Relaxed structures from a DFT study of a Si dangling bond (backed by two Si and one O) near the interface of Al-doped HfO2/SiO2 on Si(001)

They can include metastable forms and reference structures, such as a clean host or a free molecule. Learned potentials proposed many of the starting structures, and made any amorphous part.

A reaction's end (Al4H5Hf30O130Si122, net moment 1 μB), relaxed in r2SCAN:
291
Lattice="10.8885 0 0 0 10.8885 0 1.0586 -0.7859 38.2747" pbc="T T T"
O 0.264 5.363 0.007
O 8.423 7.971 0.024
O 3.063 2.799 0.118
H 7.336 4.053 0.297
Si 9.444 9.203 0.292
Si 2.036 1.557 0.401
Si 10.105 4.151 0.354
Si 1.26 6.536 0.545
Si 7.267 6.915 0.453
Si 6.471 0.77 0.571
Si 4.863 9.898 0.633
Si 4.168 3.854 0.689
Si 8.1 4.901 1.302
Si 0.315 2.583 1.688
Si 8.344 10.777 1.687
Si 2.917 5.438 1.835
Si 0.128 8.143 1.761
Si 5.758 8.099 1.824
Si 3.034 10.809 1.763
Si 5.641 2.54 1.917
Si 9.767 1.255 3.022
Si 1.586 3.982 3.147
Si 4.33 6.767 3.143
Si 1.596 9.457 3.063
Si 7.051 3.94 3.164
Si 9.744 6.782 3.196
Si 7.091 9.433 3.207
Si 4.255 1.248 3.268
Si 0.234 -0.079 4.435
Si 8.446 2.608 4.473
Si 0.201 5.344 4.477
Si 5.695 5.365 4.474
Si 2.944 8.112 4.478
Si 5.679 10.783 4.545
Si 2.919 2.653 4.561
Si 8.388 8.068 4.576
Si 1.59 6.718 5.824
Si 9.793 9.451 5.849
Si 1.555 1.271 5.875
Si 7.059 1.278 5.852
Si 4.333 4.012 5.851
Si 9.755 3.989 5.867
Si 7.015 6.704 5.901
Si 4.299 9.434 5.891
Si 2.936 -0.081 7.237
Si 8.412 -0.087 7.2
Si 0.217 2.637 7.241
Si 5.686 2.641 7.205
Si 8.392 5.342 7.242
Si 2.964 5.37 7.192
Si 0.237 8.07 7.201
Si 5.652 8.07 7.251
Si 4.323 1.288 8.582
Si 9.742 1.262 8.585
Si 1.616 4.008 8.561
Si 7.023 3.985 8.596
Si 4.291 6.706 8.6
Si 9.763 6.727 8.589
Si 1.57 9.426 8.58
Si 7.044 9.457 8.567
Si 5.698 -0.07 9.942
Si 11.087 -0.112 9.939
Si 2.956 2.648 9.942
Si 8.374 2.605 9.938
Si 11.159 5.369 9.929
Si 2.928 8.076 9.937
Si 8.387 8.104 9.941
Si 5.662 5.349 9.951
Si 9.782 3.966 11.216
Si 1.581 1.247 11.258
Si 4.316 3.993 11.331
Si 1.598 6.736 11.343
Si 7.009 6.75 11.285
Si 4.309 9.441 11.25
Si 7.047 1.269 11.364
Si 9.718 9.459 11.353
Si 8.452 5.368 12.515
Si 2.974 -0.085 12.603
Si 11.079 2.574 12.598
Si 5.682 2.642 12.707
Si 2.989 5.381 12.696
Si 5.607 8.098 12.661
Si 11.099 8.105 12.691
Si 8.366 -0.095 12.789
Si 1.572 3.956 13.884
Si 7.087 4.098 13.921
Si 4.308 1.248 14.031
Si 9.722 6.707 13.983
Si 1.619 9.465 13.999
Si 9.757 1.287 14.13
Si 4.323 6.723 14.14
Si 6.926 9.426 14.107
Si 10.919 5.09 15.197
Si 6.263 5.869 15.224
Si 7.914 7.604 15.178
Si 0.611 0.212 15.343
Si 2.756 2.488 15.254
Si 8.611 3.006 15.3
Si 3.06 8.268 15.426
Si 5.275 10.515 15.461
O 1.658 1.384 15.792
O 9.787 4.052 15.757
O 4.173 9.375 15.893
H 3.367 3.156 16.429
O 0.861 5.579 16.503
H 8.265 7.921 16.581
O 7.833 2.638 16.69
O 6.188 5.375 16.789
O 2.323 7.717 16.79
O 11.176 10.38 16.779
O 5.687 0.299 16.881
Si 1.228 6.763 17.522
O 9.753 1.383 17.849
O 10.749 7.549 17.878
Si 8.345 2.111 18.129
Si 10.544 0.023 18.159
O 4.088 5.092 18.242
Si 5.629 5.566 18.277
Si 6.011 0.134 18.463
O 7.26 1.118 18.743
O 6.485 9.511 18.748
O 9.549 9.757 18.687
O 5.713 7.088 18.788
O 1.789 6.105 18.891
O 8.274 7.556 18.977
Si 9.761 8.177 18.986
O 8.585 3.258 19.243
O 6.412 4.646 19.334
O 0.719 0.329 19.357
Si 3.007 5.185 19.43
Si 6.798 8.095 19.433
O 4.817 0.562 19.467
O 2.533 3.662 19.805
Si 7.614 4.09 20.229
O 10.429 8.018 20.447
O 8.555 5.29 20.819
O 3.653 5.859 20.756
Si 11.182 0.682 20.882
O 9.554 0.932 20.914
O 6.729 8.143 21.046
O 6.87 0.147 21.308
O 0.975 2.077 21.339
Si 2.285 3.038 21.276
Hf 4.906 0.684 21.446
O 6.934 3.235 21.446
Si 8.337 0.439 21.832
O 3.522 2.191 21.903
O 0.652 10.34 21.874
O 2.012 4.321 22.246
O 1.9 7.849 22.203
O 3.887 10.127 22.193
Si 9.091 5.686 22.281
Hf 10.859 8.519 22.264
Hf 2.997 6.289 22.548
Al 7.587 8.492 22.476
O 8.846 9.845 22.498
O 10.642 5.499 22.634
O 8.915 7.3 22.668
O 8.168 1.354 23.184
O 8.148 4.798 23.289
O 5.446 1.437 23.38
Hf 6.834 2.953 23.425
O 4.205 7.546 23.51
Al 0.84 4.437 23.64
Hf 2.897 9.296 23.635
O 6.932 8.951 24.053
O 5.08 3.774 24.341
O 1.96 5.704 24.337
O 0.781 8.743 24.253
Hf 3.775 2.053 24.438
O 1.934 3.036 24.509
O 2.616 0.295 24.576
O 10.26 0.527 24.646
O 10.354 3.769 24.636
Hf 8.454 -0.283 24.658
Hf 8.741 5.087 25.265
O 6.914 6.164 25.282
Hf 5.572 7.895 25.254
Hf 11.173 2.038 25.405
O 7.506 3.408 25.382
O 3.965 9.243 25.417
O 10.192 6.325 25.762
O 7.524 0.845 25.854
O 4.332 6.325 25.941
Hf 10.962 8.206 26.049
O 9.213 9.303 26.013
Hf 5.679 4.705 26.142
Hf 2.503 5.346 26.219
O 4.293 1.432 26.304
Hf 2.958 -0.198 26.666
O 1.535 1.438 26.844
O 3.85 3.977 26.866
O 1.476 6.87 27.045
O 6.332 8.514 27.038
O 1.404 9.369 27.125
Hf 8.038 2.234 27.183
O 10.042 2.246 27.153
O 0.965 4.32 27.159
O 8.656 4.657 27.343
O 6.233 3.228 27.577
O 6.113 5.85 27.898
O 9.894 7.669 27.857
Hf 10.377 5.678 28.003
Hf 8.608 9.257 28.019
O 3.822 9.071 28.207
O 7.902 0.363 28.323
Hf 4.371 2.422 28.279
O 3.111 0.751 28.535
Hf 0.918 2.623 28.472
Hf 5.581 7.669 28.727
Hf 2.016 8.026 28.689
O 3.562 6.595 28.982
O 10.143 9.968 29.046
O 2.714 3.338 29.167
Hf 7.063 4.702 29.205
O 7.94 2.823 29.422
O 7.577 8.255 29.375
O 5.399 0.941 29.472
O 10.781 4.1 29.467
O 11.611 6.612 29.608
O 5.175 3.89 29.811
O 8.876 5.767 29.781
Hf 3.868 -0.535 29.898
Hf 7.37 1.074 30.077
O 1.851 9.513 30.12
Hf 3.549 5.011 30.207
O 11.656 1.515 30.253
O 6.409 6.309 30.457
O 5.014 8.684 30.471
Hf 10.895 -0.411 30.727
Al 8.04 7.096 30.76
Hf 10.883 5.366 31.039
O 8.875 0.195 31.128
O 1.923 4.856 31.447
O 3.786 -0.043 31.787
O 6.526 0.338 31.834
O 3.989 6.17 31.781
Al 1.155 2.211 31.87
O 7.441 8.261 32.018
O 9.43 6.632 32.051
O 10.053 9.183 32.226
O 10.815 3.478 32.329
Hf 5.386 7.643 32.263
O 11.786 7.096 32.517
O 11.407 0.676 32.608
O 2.684 2.474 32.629
Si 5.11 0.041 32.669
Hf 7.934 10.042 32.752
Si 10.343 7.723 32.901
O 7.204 3.468 33.133
Hf 2.508 6.041 33.233
O 6.213 6.076 33.226
O 5.627 9.507 33.249
O 3.489 8.022 33.349
O 5.064 1.425 33.479
O 4.593 3.964 33.478
O 9.104 1.438 33.578
Si 3.872 2.511 33.698
Si 6.104 4.572 33.734
Si 10.637 0.959 34.014
Si 10.892 3.743 33.998
Si 8.237 2.743 34.186
O 0.996 4.95 34.178
O 9.357 3.881 34.532
O 10.078 8 34.497
O 11.355 2.282 34.618
O 7.59 -0.45 34.685
O 3.447 -0.41 34.657
Si 3.178 8.886 34.701
O 10.625 -0.324 34.974
O 3.389 5.889 35.006
O 1.595 8.662 34.968
O 3.467 2.146 35.241
O 6.456 4.552 35.294
O 7.458 2.076 35.421
Si 10.986 9.03 35.427
Si 7.054 0.549 35.846
Si 3.856 0.668 35.836
O 4.012 8.245 35.925
O 5.444 0.49 36.135
Si 3.827 6.675 36.327
Si 6.33 5.012 36.811
O 5.19 6.131 36.978
O 10.843 8.917 37.023
O 2.907 0.277 37.105
O 7.82 0.266 37.245
H 10.768 2.771 37.327
O 7.704 5.686 37.284
O 2.73 6.601 37.498
H 5.651 8.803 37.487
O 5.978 3.704 37.672

A reaction's end (Al4H5Hf30O130Si122, net moment 1 μB), relaxed in r2SCAN:
291
Lattice="10.8885 0 0 0 10.8885 0 1.0586 -0.7859 38.2747" pbc="T T T"
O 0.255 5.369 0.003
O 3.001 2.796 0.129
Si 9.418 9.2 0.284
Si 1.982 1.552 0.399
Si 6.461 0.753 0.544
Si 10.027 4.267 0.51
Si 1.275 6.537 0.54
Si 7.271 6.923 0.544
Si 4.122 3.854 0.648
Si 4.823 9.918 0.641
Si 0.267 2.598 1.687
Si 0.125 8.148 1.745
Si 8.332 10.782 1.684
Si 5.662 2.58 1.835
Si 2.91 5.435 1.844
Si 8.44 5.372 1.838
Si 5.714 8.12 1.831
Si 3.016 10.85 1.786
Si 9.736 1.269 3.029
Si 7.05 3.983 3.124
Si 1.578 9.475 3.064
Si 1.572 3.985 3.152
Si 4.308 6.777 3.155
Si 9.738 6.776 3.204
Si 7.081 9.439 3.208
Si 4.287 1.303 3.251
Si 0.219 -0.06 4.437
Si 5.681 -0.08 4.538
Si 8.419 2.634 4.466
Si 0.222 5.369 4.502
Si 5.679 5.372 4.474
Si 2.926 8.13 4.485
Si 2.927 2.672 4.56
Si 8.396 8.097 4.586
Si 1.593 6.736 5.847
Si 1.555 1.287 5.867
Si 7.051 1.299 5.857
Si 4.323 4.034 5.864
Si 9.746 4.008 5.86
Si 7.013 6.719 5.892
Si 4.292 9.459 5.881
Si 9.783 9.477 5.862
Si 2.929 -0.064 7.236
Si 8.406 -0.062 7.207
Si 0.212 2.653 7.232
Si 5.677 2.659 7.211
Si 2.963 5.391 7.208
Si 8.386 5.359 7.24
Si 0.23 8.091 7.21
Si 5.647 8.088 7.24
Si 4.314 1.304 8.585
Si 9.741 1.284 8.587
Si 1.606 4.025 8.562
Si 7.019 4.003 8.597
Si 4.293 6.729 8.604
Si 9.754 6.744 8.592
Si 1.566 9.444 8.584
Si 7.036 9.474 8.564
Si 5.69 -0.055 9.943
Si 11.082 -0.094 9.942
Si 8.37 2.624 9.939
Si 2.946 2.665 9.943
Si 11.151 5.385 9.931
Si 2.924 8.094 9.94
Si 8.378 8.121 9.942
Si 5.66 5.368 9.954
Si 9.776 3.984 11.22
Si 1.575 1.263 11.262
Si 4.31 4.01 11.33
Si 1.592 6.752 11.344
Si 7.005 6.766 11.289
Si 4.304 9.457 11.254
Si 7.041 1.284 11.363
Si 9.712 9.475 11.353
Si 8.447 5.385 12.52
Si 2.968 -0.069 12.606
Si 11.072 2.589 12.601
Si 5.676 2.657 12.706
Si 2.983 5.396 12.697
Si 5.601 8.112 12.663
Si 11.093 8.119 12.691
Si 8.359 -0.08 12.789
Si 1.567 3.97 13.885
Si 7.081 4.111 13.922
Si 4.303 1.263 14.034
Si 9.717 6.722 13.987
Si 1.613 9.478 13.999
Si 9.751 1.3 14.131
Si 4.318 6.737 14.142
Si 6.92 9.44 14.108
Si 10.913 5.102 15.198
Si 6.258 5.881 15.226
Si 7.907 7.618 15.181
Si 0.606 0.223 15.344
Si 2.749 2.501 15.256
Si 8.605 3.017 15.301
Si 3.054 8.28 15.427
Si 5.269 10.527 15.461
O 1.652 1.396 15.792
O 9.779 4.065 15.758
O 4.166 9.388 15.893
H 3.358 3.167 16.433
O 0.858 5.587 16.504
H 8.255 7.938 16.584
O 7.83 2.646 16.692
O 6.184 5.383 16.789
O 2.318 7.727 16.792
O 11.174 10.388 16.779
O 5.685 0.307 16.882
Si 1.225 6.771 17.523
O 9.753 1.39 17.851
O 10.745 7.555 17.878
Si 8.343 2.115 18.13
Si 10.541 0.028 18.159
O 4.082 5.094 18.241
Si 5.623 5.568 18.278
Si 6.009 0.137 18.463
O 7.261 1.118 18.743
O 6.477 9.513 18.748
O 9.545 9.763 18.686
O 5.709 7.088 18.795
O 1.785 6.111 18.891
O 8.269 7.561 18.976
Si 9.756 8.183 18.985
O 8.582 3.26 19.246
O 6.404 4.642 19.332
O 0.716 0.331 19.359
Si 3.001 5.187 19.428
Si 6.793 8.098 19.435
O 4.817 0.568 19.468
O 2.525 3.664 19.804
Si 7.607 4.09 20.229
O 10.422 8.023 20.446
O 8.544 5.293 20.819
O 3.648 5.858 20.755
Si 11.18 0.682 20.884
O 9.553 0.931 20.919
O 6.727 8.146 21.048
O 6.869 0.146 21.31
O 0.974 2.076 21.343
Si 2.284 3.037 21.275
Hf 4.905 0.685 21.446
O 6.93 3.233 21.447
Si 8.336 0.436 21.836
O 3.522 2.191 21.9
O 0.651 10.339 21.876
O 2.012 4.317 22.25
O 1.897 7.85 22.199
O 3.884 10.127 22.19
Si 9.086 5.685 22.28
Hf 10.856 8.518 22.264
Hf 2.993 6.29 22.546
Al 7.585 8.49 22.479
O 8.845 9.842 22.502
O 10.638 5.495 22.627
O 8.912 7.297 22.671
O 8.167 1.349 23.189
O 8.148 4.792 23.29
O 5.444 1.434 23.381
Hf 6.834 2.948 23.425
O 4.202 7.546 23.506
Al 0.836 4.439 23.637
Hf 2.894 9.296 23.631
O 6.931 8.946 24.057
O 5.082 3.77 24.34
O 1.949 5.714 24.33
O 0.779 8.741 24.252
Hf 3.778 2.051 24.445
O 1.945 3.054 24.533
O 2.612 0.297 24.575
O 10.262 0.528 24.65
O 10.355 3.764 24.633
Hf 8.46 -0.29 24.662
Hf 8.738 5.08 25.266
O 6.914 6.157 25.282
Hf 5.567 7.887 25.252
Hf 11.177 2.038 25.41
O 7.508 3.4 25.381
O 3.962 9.239 25.412
O 10.191 6.314 25.77
O 7.526 0.835 25.857
O 4.327 6.311 25.933
Hf 10.971 8.192 26.048
O 9.221 9.293 26.016
Hf 5.678 4.699 26.141
Hf 2.498 5.321 26.205
O 4.298 1.421 26.305
Hf 2.958 -0.207 26.664
O 1.537 1.429 26.847
O 3.852 3.963 26.864
O 1.487 6.853 27.041
O 6.324 8.502 27.033
O 1.409 9.356 27.123
Hf 8.041 2.227 27.183
O 10.045 2.238 27.154
O 0.963 4.307 27.164
O 8.655 4.645 27.343
O 6.235 3.219 27.576
O 6.112 5.84 27.896
O 9.914 7.663 27.865
Hf 10.377 5.666 28.007
Hf 8.627 9.252 28.024
O 3.824 9.057 28.204
O 7.91 0.353 28.325
Hf 4.376 2.411 28.279
O 3.116 0.739 28.533
Hf 0.921 2.61 28.478
Hf 5.583 7.659 28.724
Hf 2.02 8.009 28.687
O 3.568 6.586 28.994
O 10.159 9.97 29.046
O 2.718 3.326 29.167
Hf 7.064 4.69 29.201
O 7.942 2.813 29.419
O 7.584 8.245 29.367
O 5.405 0.93 29.468
O 10.78 4.083 29.472
O 11.618 6.591 29.61
O 5.177 3.878 29.81
O 8.877 5.756 29.773
Hf 3.873 -0.548 29.893
Hf 7.376 1.063 30.076
O 1.857 9.498 30.119
Hf 3.551 4.996 30.208
O 11.678 1.509 30.265
O 6.411 6.3 30.451
O 5.016 8.669 30.471
Hf 10.913 -0.416 30.729
Al 8.043 7.083 30.752
Hf 10.888 5.348 31.043
O 8.89 0.191 31.125
O 1.925 4.836 31.45
O 3.788 -0.045 31.778
O 6.532 0.306 31.825
O 4 6.128 31.798
Al 1.187 2.205 31.883
O 9.43 6.617 32.043
O 7.445 8.249 32.008
O 10.065 9.167 32.221
O 10.832 3.459 32.348
Hf 5.389 7.619 32.258
O 11.784 7.064 32.519
O 11.438 0.664 32.613
O 2.716 2.486 32.643
Si 5.114 0.015 32.66
Hf 7.954 10.022 32.736
Si 10.346 7.704 32.896
O 7.243 3.448 33.114
Hf 2.512 6.018 33.243
O 6.238 6.059 33.214
O 5.606 9.478 33.242
O 3.479 7.996 33.335
O 5.077 1.389 33.485
O 4.654 3.934 33.537
O 9.126 1.402 33.588
Si 3.905 2.494 33.717
Si 6.162 4.559 33.74
Si 10.663 0.935 34.02
Si 10.908 3.716 34.018
Si 8.249 2.707 34.184
O 1.01 4.926 34.203
O 10.076 7.98 34.491
O 11.376 2.255 34.637
O 9.372 3.834 34.558
O 7.586 -0.502 34.663
O 3.411 -0.431 34.651
Si 3.175 8.86 34.689
O 10.653 -0.354 34.969
O 3.431 5.87 35.001
O 1.599 8.603 34.975
O 3.477 2.118 35.25
O 6.606 4.574 35.283
O 7.413 2.02 35.373
Si 10.994 8.999 35.425
Si 7.032 0.491 35.816
Si 3.839 0.632 35.836
O 4.035 8.237 35.904
O 5.426 0.43 36.127
Si 3.897 6.663 36.309
Si 6.371 4.971 36.808
O 5.307 6.173 36.912
O 10.848 8.901 37.02
O 2.886 0.25 37.106
O 7.806 0.197 37.208
O 7.749 5.461 37.458
O 2.822 6.561 37.498
H 5.596 8.813 37.501
H 8.216 2.683 37.604
O 5.841 3.657 37.562
H 8.944 2.833 37.686
O 9.398 7.235 38.262

A reaction's end (Al4H5Hf30O130Si122, net moment 1 μB), relaxed in r2SCAN:
291
Lattice="10.8885 0 0 0 10.8885 0 1.0586 -0.7859 38.2747" pbc="T T T"
O 8.293 8.1 0.05
O 3.008 2.811 0.127
H 9.233 1.262 0.167
Si 9.465 9.206 0.248
Si 1.973 1.58 0.406
Si 9.995 4.252 0.484
Si 1.252 6.517 0.533
Si 6.462 0.753 0.553
Si 7.265 6.949 0.565
Si 4.136 3.856 0.657
Si 4.827 9.924 0.662
Si 8.674 0.315 1.21
Si 0.283 2.648 1.727
Si 3.006 -0.026 1.785
Si 2.911 5.443 1.839
Si 8.428 5.372 1.832
Si 0.116 8.134 1.751
Si 5.661 2.574 1.859
Si 5.7 8.125 1.852
Si 9.769 1.297 3.07
Si 7.04 3.994 3.135
Si 1.57 9.476 3.06
Si 1.585 4.018 3.168
Si 4.292 6.784 3.166
Si 9.729 6.769 3.205
Si 4.266 1.313 3.262
Si 6.999 9.399 3.301
Si 0.217 -0.068 4.452
Si 8.41 2.644 4.476
Si 0.219 5.383 4.517
Si 5.667 5.38 4.483
Si 2.915 8.14 4.491
Si 5.655 -0.055 4.569
Si 2.915 2.685 4.573
Si 8.4 8.093 4.6
Si 1.546 1.292 5.877
Si 7.045 1.314 5.872
Si 4.316 4.04 5.875
Si 9.741 4.015 5.87
Si 1.584 6.75 5.861
Si 7.002 6.721 5.906
Si 4.272 9.464 5.901
Si 9.778 9.479 5.876
Si 8.399 -0.056 7.215
Si 0.204 2.659 7.242
Si 5.669 2.669 7.226
Si 2.956 5.401 7.217
Si 0.222 8.098 7.228
Si 5.64 8.097 7.25
Si 2.914 -0.055 7.254
Si 8.38 5.363 7.253
Si 4.306 1.312 8.596
Si 9.732 1.29 8.597
Si 1.599 4.032 8.569
Si 7.011 4.01 8.611
Si 4.286 6.737 8.614
Si 9.746 6.749 8.604
Si 1.554 9.452 8.601
Si 7.029 9.482 8.573
Si 8.362 2.629 9.95
Si 11.144 5.39 9.939
Si 11.072 -0.086 9.955
Si 5.683 -0.048 9.951
Si 2.938 2.673 9.952
Si 5.652 5.377 9.964
Si 2.917 8.101 9.95
Si 8.37 8.129 9.951
Si 9.77 3.989 11.228
Si 1.568 1.271 11.27
Si 4.302 4.017 11.339
Si 6.998 6.774 11.298
Si 4.298 9.464 11.262
Si 7.033 1.29 11.372
Si 1.585 6.757 11.352
Si 9.702 9.481 11.363
Si 8.441 5.392 12.526
Si 2.962 -0.062 12.613
Si 11.065 2.595 12.608
Si 5.668 2.663 12.713
Si 2.975 5.403 12.706
Si 5.593 8.119 12.671
Si 11.085 8.125 12.698
Si 8.351 -0.074 12.798
Si 1.56 3.974 13.892
Si 7.075 4.117 13.926
Si 4.296 1.27 14.041
Si 9.711 6.728 13.994
Si 1.608 9.483 14.003
Si 9.745 1.305 14.137
Si 4.311 6.743 14.149
Si 6.913 9.445 14.115
Si 10.906 5.106 15.204
Si 6.253 5.886 15.229
Si 7.901 7.624 15.186
Si 0.6 0.227 15.346
Si 2.741 2.505 15.264
Si 8.599 3.022 15.305
Si 3.048 8.287 15.433
Si 5.263 10.532 15.465
O 1.644 1.4 15.799
O 9.771 4.071 15.764
O 4.159 9.395 15.9
H 3.35 3.172 16.441
O 0.857 5.588 16.506
H 8.249 7.945 16.589
O 7.823 2.645 16.694
O 6.183 5.382 16.79
O 2.313 7.731 16.797
O 11.168 10.385 16.778
O 5.682 0.314 16.884
Si 1.22 6.773 17.526
O 9.751 1.39 17.848
O 10.739 7.555 17.877
Si 8.34 2.114 18.13
Si 10.537 0.027 18.159
O 4.077 5.093 18.235
Si 5.618 5.567 18.278
Si 6.006 0.139 18.464
O 7.262 1.115 18.744
O 6.469 9.512 18.745
O 9.539 9.763 18.686
O 5.702 7.087 18.793
O 1.78 6.11 18.893
O 8.262 7.561 18.971
Si 9.749 8.183 18.982
O 8.58 3.261 19.243
O 6.398 4.641 19.331
O 0.714 0.328 19.355
Si 2.998 5.184 19.425
Si 6.787 8.097 19.432
O 4.814 0.572 19.466
O 2.523 3.66 19.799
Si 7.603 4.089 20.225
O 10.416 8.02 20.442
O 3.65 5.852 20.749
O 8.539 5.295 20.813
Si 11.18 0.679 20.881
O 9.552 0.93 20.914
O 6.722 8.144 21.045
O 6.869 0.142 21.306
O 0.974 2.072 21.34
Si 2.284 3.034 21.271
Hf 4.905 0.684 21.445
O 6.929 3.229 21.441
Si 8.335 0.433 21.83
O 3.523 2.19 21.898
O 0.65 10.336 21.872
O 2.01 4.314 22.244
O 1.896 7.849 22.189
O 3.883 10.126 22.183
Si 9.084 5.684 22.274
Hf 10.856 8.514 22.259
Hf 2.992 6.29 22.538
Al 7.583 8.489 22.474
O 8.846 9.839 22.496
O 10.637 5.497 22.619
O 8.909 7.295 22.667
O 8.168 1.345 23.184
O 8.149 4.788 23.282
O 5.445 1.43 23.379
Hf 6.835 2.944 23.419
O 4.201 7.545 23.497
Al 0.835 4.441 23.629
Hf 2.893 9.296 23.625
O 6.931 8.944 24.052
O 0.781 8.738 24.244
O 5.085 3.767 24.333
O 1.944 5.719 24.319
Hf 3.782 2.05 24.445
O 1.954 3.065 24.54
O 2.614 0.297 24.569
O 10.266 0.527 24.643
O 10.358 3.761 24.623
Hf 8.466 -0.294 24.656
Hf 5.566 7.882 25.242
Hf 8.74 5.075 25.258
O 6.918 6.152 25.274
Hf 11.182 2.036 25.405
O 7.511 3.394 25.373
O 3.962 9.236 25.404
O 10.192 6.307 25.77
O 7.531 0.829 25.852
O 4.328 6.301 25.92
Hf 10.98 8.183 26.041
O 9.228 9.286 26.008
Hf 5.681 4.694 26.134
Hf 2.499 5.305 26.189
O 4.305 1.413 26.301
Hf 2.963 -0.212 26.659
O 1.542 1.422 26.841
O 3.857 3.954 26.855
O 1.501 6.846 27.026
O 6.323 8.497 27.021
O 10.051 2.231 27.147
O 1.414 9.349 27.116
Hf 8.046 2.223 27.177
O 0.966 4.3 27.158
O 8.657 4.633 27.333
O 6.24 3.214 27.568
O 6.115 5.836 27.887
O 9.931 7.664 27.863
Hf 10.378 5.659 28
Hf 8.639 9.252 28.015
O 3.829 9.053 28.196
O 7.915 0.349 28.318
Hf 4.383 2.403 28.273
O 3.121 0.733 28.529
Hf 0.93 2.602 28.472
Hf 5.588 7.657 28.714
Hf 2.027 7.999 28.676
O 3.578 6.585 28.987
O 10.167 9.978 29.033
O 2.725 3.32 29.157
Hf 7.071 4.686 29.19
O 7.948 2.808 29.412
O 7.593 8.243 29.352
O 5.412 0.924 29.464
O 10.783 4.07 29.465
O 11.631 6.574 29.597
O 8.881 5.752 29.747
O 5.185 3.872 29.803
Hf 3.878 -0.555 29.888
Hf 7.384 1.057 30.07
O 1.863 9.489 30.111
Hf 3.561 4.991 30.197
O 11.69 1.503 30.261
O 6.422 6.298 30.443
O 5.028 8.667 30.461
Hf 10.922 -0.421 30.72
Al 8.055 7.08 30.734
Hf 10.906 5.332 31.033
O 8.896 0.187 31.125
O 1.94 4.824 31.442
O 3.797 -0.055 31.776
O 6.54 0.309 31.822
O 4.016 6.117 31.789
Al 1.198 2.193 31.88
O 9.44 6.605 32.013
O 7.462 8.247 31.997
Hf 5.409 7.608 32.246
O 10.083 9.155 32.193
O 10.849 3.449 32.346
O 0.907 7.041 32.495
O 11.446 0.652 32.609
O 2.732 2.479 32.628
Si 5.124 0.011 32.656
Hf 7.956 10.022 32.736
Si 10.357 7.69 32.86
O 7.258 3.447 33.13
Hf 2.531 6.011 33.237
O 6.253 6.052 33.209
O 5.626 9.474 33.233
O 3.52 7.986 33.325
O 5.084 1.383 33.486
O 4.667 3.929 33.538
O 9.139 1.398 33.597
Si 3.912 2.491 33.709
Si 6.173 4.557 33.748
Si 10.675 0.919 34.02
Si 10.932 3.703 34.017
Si 8.271 2.709 34.194
O 1.041 4.909 34.199
O 10.074 7.958 34.451
O 11.392 2.239 34.634
O 9.398 3.835 34.557
O 7.573 -0.472 34.659
O 3.412 -0.438 34.658
Si 3.194 8.85 34.673
O 1.61 8.579 34.884
O 10.662 -0.381 34.96
O 3.449 5.866 34.996
O 3.463 2.12 35.237
O 6.608 4.59 35.294
O 7.442 2.047 35.4
Si 11.014 8.959 35.374
Si 7.017 0.521 35.814
Si 3.823 0.64 35.836
O 4.022 8.231 35.913
O 5.412 0.458 36.12
Si 3.894 6.653 36.314
Si 6.384 4.979 36.822
O 5.302 6.166 36.932
O 10.917 8.769 36.955
O 2.872 0.274 37.112
O 7.757 0.223 37.215
H 10.416 2.909 37.538
O 7.762 5.487 37.467
O 2.808 6.539 37.492
H 5.611 8.818 37.519
O 5.886 3.659 37.587
O 1.274 4.585 38.266
